DFT results

[PBEsol] Zn3BN3 (P4/mmm, tetragonal): DOS within ~0.4 eV of E_F = 0.064 states/eV per atom